## AuHgGa2 (space group Cmcm)
PBEsol results
electronic DOS in a window of about ±0.2 eV centered on the Fermi energy: 0.350 states/eV per atom